Formula	Space group	Case	Theory	Result
tetragonal ordered K0.5Na0.5H	#119	-	r2SCAN+rVV10	energy of formation -0.23 eV/atom
tetragonal LiIn2PS2	#119	start: r²SCAN	derived from G0W0 from r2SCAN	calculated mismatch between the G0W0 gap and 2.3 eV 0.18 eV